Computed values

With G0W0@r2SCAN, with the vacuum from r2SCAN, we obtain for the (01-12) surface of Ba3W2O9 in R-3c an electron affinity by G0W0 of 1.81 eV and an ionisation energy by G0W0 at the most stable face of 7.45 eV.